First-principles data

CdZnH2F2 (Cmmm)
functional: DFT (PBEsol)
a-axis lattice constant: 5.983 Å
lattice parameter b: 7.299 Å
unit cell dimension c: 3.162 Å
crystal density: 5.239 g/cm³
mean nearest-neighbor separation: 1.890 Å
minimum first-shell coordination distance d_min of F: 1.938 Å

YLuAl2O6 (P-3m1), -1.6% biaxial strain in the (0001) plane
functional: DFT (PBE)
a-axis lattice constant: 3.375 Å
unit cell dimension c: 11.68 Å
crystal density: 5.966 g/cm³
mean nearest-neighbor separation: 1.942 Å
minimum first-shell coordination distance d_min of Lu: 2.208 Å
maximum distance from Lu to its first-shell neighbors: 2.208 Å